Compound  System  Method  Remark  Transition level above valence band of GaAs (-1/-2) [eV]
As dangling bond (backed by two Ga and one As) with O in place of the As near the interface of Al2O3 on As-terminated GaAs(001)  in GaAs, 1.2 Å from the lower As-terminated GaAs(001)/Al₂O₃ interface (no. 2)  DFT-HSE06  one site in one model; this method missed its lab check  0.75